HSE06 gives Sr3P4 (Fdd2) a calculated minimum direct energy gap of 1.75 eV, a calculated Eg^SOC of 1.55 eV, a density of 3.53 g/cm^3 and a signed distance to the hull of all other phases (positive above) of -5 meV atom⁻¹. PBEsol gives BiSc(PO4)2 (I-4m2) (temperature: 300, grain: 20) a c-axis lattice thermal conductivity at 300 K (BTE, PBEsol) of 3.97 W/(m·K).